Relaxed structures from a DFT study of MoO2Br2 adsorbed on Si-terminated Mo3Si(110) precovered with 20.7 Si per nm²

They can include metastable forms and reference structures, such as a clean host or a free molecule. Learned potentials proposed many of the starting structures, and made any amorphous part.

A slab (Br2Mo49O2Si52), relaxed in rev-vdW-DF2 with the first 32 atoms held:
105
Lattice="11.9807 0 0 -3.9936 11.2955 0 0 0 25" pbc="T T F"
Si 5.99 0 6
Si 9.984 1.412 6
Si 1.997 2.824 6
Si 5.99 4.236 6
Si -1.997 5.648 6
Si 1.997 7.06 6
Si 5.99 8.472 6
Si -1.997 9.884 6
Mo 0.499 0.706 6.865
Mo 3.494 0.706 6.865
Mo -0.499 3.53 6.865
Mo 8.486 3.53 6.865
Mo 4.493 6.354 6.865
Mo 7.488 6.354 6.865
Mo 0.499 9.178 6.865
Mo 3.494 9.178 6.865
Mo 7.987 0.706 7.729
Mo 5.99 2.118 7.729
Mo 3.994 3.53 7.729
Mo 1.997 4.942 7.729
Mo 0 6.354 7.729
Mo -1.997 7.766 7.729
Mo 7.987 9.178 7.729
Mo 5.99 10.589 7.729
Mo 1.498 2.118 8.594
Mo 10.483 2.118 8.594
Mo 6.489 4.942 8.594
Mo 9.485 4.942 8.594
Mo 2.496 7.766 8.594
Mo 5.491 7.766 8.594
Mo -1.498 10.589 8.594
Mo 1.498 10.589 8.594
Si 3.982 9.864 9.437
Si 0.013 0.004 9.456
Si 3.996 1.399 9.466
Si 7.989 2.841 9.455
Si -0.014 4.225 9.468
Si 4.018 5.676 9.467
Si 7.983 7.047 9.469
Si 0.006 8.486 9.454
Mo 9.462 0.662 10.271
Mo 6.523 0.753 10.29
Mo 5.484 3.503 10.303
Mo 2.537 3.588 10.27
Mo 1.448 6.298 10.286
Mo -1.468 6.403 10.305
Mo -2.537 9.111 10.314
Mo 6.54 9.197 10.292
Mo 2.017 0.686 11.177
Mo 0.016 2.12 11.189
Mo 9.971 3.501 11.175
Mo 7.998 4.96 11.199
Mo 6.028 6.375 11.249
Mo 4.004 7.777 11.165
Mo 1.989 9.157 11.192
Mo -0.001 10.562 11.209
Mo 4.434 10.48 12.036
Mo 7.58 2.234 12.146
Mo 3.539 5.058 12.085
Mo 7.532 10.694 12.148
Mo 4.497 2.027 12.15
Mo -0.435 7.825 12.192
Mo 0.436 4.837 12.266
Mo 8.437 7.674 12.322
Si 2.183 2.899 12.626
Si 6.141 0.121 12.708
Si 9.872 1.219 12.713
Si -1.932 5.715 12.709
Si 1.927 6.937 12.685
Si -2.138 9.79 12.744
Si 5.86 4.138 12.784
Si 6.107 8.672 12.77
Si 3.26 0.386 13.527
Si 4.731 6.757 13.484
Si 3.255 8.833 13.543
Si 0.707 1.07 13.55
Si -0.868 3.172 13.55
Si 8.528 4.068 13.635
Si 0.797 9.511 13.592
Si 7.134 6.058 13.798
Si -1.896 7.825 14.303
Si 6.017 2.099 14.434
Si 0.162 6.29 14.39
Si 1.595 4.165 14.534
Si 8.466 1.734 14.611
Si 3.623 2.44 14.749
Si 4.546 10.588 14.706
Si 7.036 10.563 14.712
Si 3.646 5.243 14.982
Si 7.763 8.241 14.966
Si -1.552 10.175 15.193
Si 2.119 10.988 15.228
Si 2.127 7.389 15.297
Si 5.34 8.235 15.34
Si 6.013 4.455 15.376
Si -1.793 5.316 15.378
Si 0.405 2.396 15.677
Si 10.089 3.043 15.806
Si 0.724 0.129 16.148
Si 0.5 9.237 16.111
O 9.773 6.106 16.766
Mo -2.429 8.009 16.816
O -0.546 8.437 17.183
Br 7.431 7.522 18.063
Br -2.961 10.506 18.274

A slab (Br2Mo49O2Si52), relaxed in rev-vdW-DF2 with the first 32 atoms held:
105
Lattice="11.9807 0 0 -3.9936 11.2955 0 0 0 25" pbc="T T F"
Si 5.99 0 6
Si 9.984 1.412 6
Si 1.997 2.824 6
Si 5.99 4.236 6
Si -1.997 5.648 6
Si 1.997 7.06 6
Si 5.99 8.472 6
Si -1.997 9.884 6
Mo 0.499 0.706 6.865
Mo 3.494 0.706 6.865
Mo -0.499 3.53 6.865
Mo 8.486 3.53 6.865
Mo 4.493 6.354 6.865
Mo 7.488 6.354 6.865
Mo 0.499 9.178 6.865
Mo 3.494 9.178 6.865
Mo 7.987 0.706 7.729
Mo 5.99 2.118 7.729
Mo 3.994 3.53 7.729
Mo 1.997 4.942 7.729
Mo 0 6.354 7.729
Mo -1.997 7.766 7.729
Mo 7.987 9.178 7.729
Mo 5.99 10.589 7.729
Mo 1.498 2.118 8.594
Mo 10.483 2.118 8.594
Mo 6.489 4.942 8.594
Mo 9.485 4.942 8.594
Mo 2.496 7.766 8.594
Mo 5.491 7.766 8.594
Mo -1.498 10.589 8.594
Mo 1.498 10.589 8.594
Si 0.004 0.009 9.436
Si 3.989 1.391 9.44
Si 7.971 7.021 9.449
Si 0.001 8.465 9.444
Si 7.991 2.835 9.459
Si -0.023 4.213 9.455
Si 3.995 5.659 9.463
Si 3.972 9.859 9.461
Mo 9.451 0.667 10.291
Mo 6.534 0.751 10.285
Mo 5.442 3.489 10.303
Mo 2.545 3.593 10.332
Mo 1.444 6.28 10.313
Mo -1.444 6.402 10.335
Mo -2.485 9.115 10.271
Mo 6.493 9.197 10.271
Mo 2.016 0.682 11.114
Mo 0.019 2.112 11.173
Mo 9.961 3.479 11.207
Mo 7.985 4.91 11.167
Mo 5.944 6.309 11.237
Mo 3.979 7.723 11.224
Mo 1.948 9.091 11.157
Mo 0.004 10.53 11.194
Mo 8.399 7.675 12.013
Mo 7.588 10.638 12.04
Mo 4.47 1.96 12.086
Mo 4.418 10.469 12.08
Mo 0.383 4.822 12.168
Mo 7.584 2.198 12.254
Mo 3.498 4.901 12.429
Mo -0.552 7.825 12.474
Si 6.114 0.03 12.639
Si 9.98 1.186 12.745
Si 2.06 2.782 12.683
Si 5.947 4.101 12.72
Si 9.93 5.695 12.723
Si 1.862 6.879 12.725
Si -2.098 9.856 12.716
Si 6.148 8.685 12.782
Si 0.553 1.038 13.514
Si 3.113 8.84 13.513
Si 3.222 0.464 13.623
Si -0.926 3.307 13.595
Si 7.197 6.229 13.556
Si 4.639 6.836 13.589
Si 0.758 9.645 13.657
Si 8.399 4.037 13.758
Si 5.953 1.826 14.256
Si 1.748 4.569 14.431
Si -0.054 6.09 14.429
Si -2.566 7.9 14.384
Si 8.104 9.934 14.543
Si 8.482 1.527 14.612
Si 4.335 3.445 14.584
Si 4.286 10.401 14.803
Si 2.212 2.287 15.123
Si 2.058 7.372 15.201
Si 6.044 8.852 15.215
Si 9.736 5.689 15.294
Si -0.368 8.349 15.384
Si 3.842 5.621 15.522
Si 10.68 2.131 15.622
Si 6.127 6.482 15.726
Si 6.258 0.032 15.819
Si -0.084 10.774 15.782
Si 0.565 0.707 15.921
Si 7.687 4.637 15.994
Mo 8.57 1.865 17.036
O 6.951 0.83 17.134
O 7.666 3.582 17.259
Br -1.221 3.457 17.728
Br 5.972 11.285 18.027

A slab (Mo48Si52), relaxed in rev-vdW-DF2 with the first 32 atoms held:
100
Lattice="11.9807 0 0 -3.9936 11.2955 0 0 0 25" pbc="T T F"
Si 5.99 0 6
Si 9.984 1.412 6
Si 1.997 2.824 6
Si 5.99 4.236 6
Si -1.997 5.648 6
Si 1.997 7.06 6
Si 5.99 8.472 6
Si -1.997 9.884 6
Mo 0.499 0.706 6.865
Mo 3.494 0.706 6.865
Mo -0.499 3.53 6.865
Mo 8.486 3.53 6.865
Mo 4.493 6.354 6.865
Mo 7.488 6.354 6.865
Mo 0.499 9.178 6.865
Mo 3.494 9.178 6.865
Mo 7.987 0.706 7.729
Mo 5.99 2.118 7.729
Mo 3.994 3.53 7.729
Mo 1.997 4.942 7.729
Mo 0 6.354 7.729
Mo -1.997 7.766 7.729
Mo 7.987 9.178 7.729
Mo 5.99 10.589 7.729
Mo 1.498 2.118 8.594
Mo 10.483 2.118 8.594
Mo 6.489 4.942 8.594
Mo 9.485 4.942 8.594
Mo 2.496 7.766 8.594
Mo 5.491 7.766 8.594
Mo -1.498 10.589 8.594
Mo 1.498 10.589 8.594
Si 3.973 9.865 9.439
Si 0.014 0.011 9.466
Si 4 1.396 9.472
Si 7.988 2.829 9.466
Si -0.015 4.216 9.48
Si 4.016 5.668 9.453
Si 7.983 7.044 9.454
Si 0.005 8.499 9.465
Mo 6.512 0.737 10.313
Mo 9.468 0.659 10.275
Mo 5.477 3.489 10.306
Mo 2.538 3.577 10.271
Mo 1.447 6.303 10.289
Mo -1.456 6.402 10.286
Mo -2.541 9.118 10.302
Mo 6.542 9.221 10.272
Mo 2.014 0.714 11.153
Mo 0.004 2.104 11.201
Mo 9.955 3.513 11.198
Mo 7.971 4.962 11.188
Mo 6.01 6.385 11.214
Mo 3.974 7.771 11.156
Mo 1.97 9.15 11.2
Mo -0.007 10.579 11.259
Mo 4.421 10.485 12.046
Mo 3.562 5.072 12.061
Mo 4.481 2.021 12.2
Mo 7.553 2.209 12.169
Mo 0.472 4.811 12.226
Mo 8.432 7.665 12.221
Mo -0.478 7.82 12.222
Mo 7.549 10.661 12.235
Si 9.866 1.209 12.719
Si 2.204 2.949 12.667
Si -1.898 5.716 12.695
Si 1.897 6.905 12.728
Si 6.017 8.639 12.658
Si -2.089 9.805 12.69
Si 6.116 0.094 12.768
Si 5.873 4.153 12.763
Si -0.826 3.162 13.536
Si 4.776 6.728 13.511
Si 3.287 8.789 13.543
Si 3.149 0.402 13.62
Si 0.761 1.085 13.553
Si 8.611 3.995 13.551
Si 0.787 9.447 13.595
Si 7.232 6.025 13.751
Si 0.088 6.252 14.406
Si -1.974 7.96 14.424
Si 7.663 8.76 14.412
Si 6.024 2.175 14.459
Si 1.446 4.1 14.641
Si 8.469 1.735 14.661
Si 4.608 10.519 14.701
Si 3.636 2.445 14.819
Si 3.611 5.098 14.806
Si 7.064 11.004 14.862
Si 9.762 5.606 15.189
Si 2.257 11.12 15.198
Si 2.175 7.291 15.289
Si 5.975 4.521 15.382
Si 5.478 8.183 15.382
Si -1.649 10.209 15.38
Si 0.322 2.207 15.706
Si 10.069 3.237 15.73
Si 0.711 9.457 15.981
Si -3.419 11.285 16.741
